Computed values

r2SCAN gives CrV8Hf3 (P3m1) a ΔHf of 0.05 eV atom⁻¹.
r2SCAN+rVV10 gives ScSb3Te6 (R-3m) a ΔHf of -0.45 eV atom⁻¹.
r2SCAN+rVV10 gives SnBiGeO5 (C2/c) a calculated direct band gap of 1.53 eV.
r2SCAN+DMFT at 600 K with J = 0.4 eV and a fixed double counting gives FeAlB (Cmcm) (j: 0.4, double counting: fixed, bands: r2scan, kelvin: 600) a proportion of states on the magnetic ions at the poorer edge of the DMFT band gap, defined as 0 if the gap is absent or set by a broad band of 0.00 %.
r2SCAN+rVV10 predicts that Bi2IrSe5 (P-3m1) has a net spin moment of 0.00 Bohr magnetons per atom.
r2SCAN gives RaSnWO6 (P41) a ρ_calc of 7.73 g/cc, an E_compound − E_competing phases of 104 meV per atom and a cohesive energy Ec of 5.71 eV atom⁻¹.
r2SCAN gives AuNi2Fe (P4/nmm) (remark: the magnetic order is undecided) a net spin moment of 1.05 Bohr magnetons per atom.
r2SCAN+U+rVV10 gives Cr4OF14 (C2/m) a calculated direct band gap of 1.01 eV.
r2SCAN+rVV10 predicts that MgYLaO4 (P21/c) has a ρ_calc of 5.63 g/cc, an E_compound − E_competing phases of 56 meV per atom and a cohesive energy Ec of 6.66 eV atom⁻¹.
diffusion Monte Carlo on cohesion (with LDA's fixed nodes, against r2SCAN) gives antifluorite Be2C a DMC correction to E_coh of -0.30 eV atom⁻¹.
r2SCAN gives NiCo3U4 (R3m) an average volume per atom of 15.0 A^3/atom.
r2SCAN gives Ir2Ru3Ca2B4 (Fmmm) a bulk modulus B of 177 GPa.
r2SCAN gives VNbO5 (P42/m) a ρ_calc of 4.39 g/cc, an E_compound − E_competing phases of 171 meV per atom and a cohesive energy Ec of 6.16 eV atom⁻¹.
r2SCAN predicts that ScSrO (P2/m) has a ρ_calc of 2.96 g/cc, an E_compound − E_competing phases of 135 meV per atom and a cohesive energy Ec of 4.90 eV atom⁻¹.
r2SCAN predicts that perovskite PbCaO3 has an average volume per atom of 13.7 A^3/atom.
r2SCAN predicts that Al4RhLaSi2 (P4/mmm) has an elastic shear modulus of 57 GPa and an elastic modulus of 144 GPa.
r2SCAN+rVV10 predicts that ZrNO4 (C2/m) has a net spin moment of 0.00 Bohr magnetons per atom.
HSE06, with r2SCAN's spin-orbit correction gives ordered Cd0.5Zn0.5S (Pna21) (light: 405, lifetime: 1, gap: HSE06, bands: semilocal) a calculated absorber band gap in the cell of 2.64 eV.
r2SCAN gives Ni2SbTe (P-6m2) a bulk modulus B of 114 GPa.
r2SCAN predicts that the (001) face of Mn2BaN2 (I4/mmm) has a work function Φ of 2.28 eV.
r2SCAN+rVV10 gives NiTiTe4 (P-3m1) an average volume per atom of 25.1 A^3/atom.
r2SCAN+rVV10 predicts that GaZn4Au4Ag (P4/m) has a ρ_calc of 13.05 g/cc, an E_compound − E_competing phases of 48 meV per atom, a cohesive energy Ec of 2.94 eV atom⁻¹ and an electronic DOS g(EF) of 0.21 per eV per atom.
r2SCAN+rVV10 predicts that AlNbMoO7 (P-1) has an average volume per atom of 11.0 A^3/atom.
r2SCAN+rVV10 predicts that keutschite (Cu2AgAsS4) has an elastic shear modulus of 23 GPa and an elastic modulus of 63 GPa.
r2SCAN+U predicts that CrAuCuO5 (P21/m) has a ΔHf of -1.02 eV atom⁻¹.
r2SCAN+U predicts that NbGaCoO6 (Pna21) has a ρ_calc of 5.90 g/cc and an E_compound − E_competing phases of 111 meV per atom.
r2SCAN predicts that CoTi3B (Pm-3m) has a ΔHf of 0.00 eV atom⁻¹.
r2SCAN gives Li5NiN2 (P6/mmm) a ρ_calc of 2.33 g/cc, an E_compound − E_competing phases of 27 meV per atom, a cohesive energy Ec of 3.17 eV atom⁻¹ and an electronic DOS g(EF) of 0.29 per eV per atom.
r2SCAN gives MoRuScO6 (Pmmn) (remark: the magnetic order is undecided) a site magnetic moment (max.) of 0.76 Bohr magnetons, a magnetisation μ0M of 0.12 T, an abs((N_↑ − N_↓)/(N_↑ + N_↓)) at EF of 87 % and an E(lowest non-FM order) − E(FM) of 1 meV per magnetic atom.
r2SCAN gives TaRu (P2/m) an elastic shear modulus of 99 GPa and an elastic modulus of 264 GPa. In the lab, TaRu (L1_0, P4/mmm) shows a Young's modulus of 250 GPa.
r2SCAN+rVV10 gives the (010) surface of AgZn2GaS4 (Pmn21) a surface energy per unit area of 0.57 J/m^2.
r2SCAN gives WBaF8 (P4/nmm) an average volume per atom of 13.0 A^3/atom.